DFT results

When In2GaAlO6 [No. 146] is calculated with LDA (remark: doubtful: it includes the strain energy of another functional's geometry), the enthalpy of mixing ΔH_mix from the R3 end members Ga3AlO6 and In3AlO6 is 6.633 meV per atom.